{"compound": "Ca2BN2H", "space_group": "P4/nmm", "measured": "Ca2BN2H (orthorhombic, Pnma): density 2.365 g/cm³ (calculated from X-ray cell)", "method": "DFT (r2SCAN)", "crystal density [g/cc]": 2.53, "energy relative to competing phases [meV atom⁻¹]": 98, "energy of cohesion [eV atom⁻¹]": 4.82}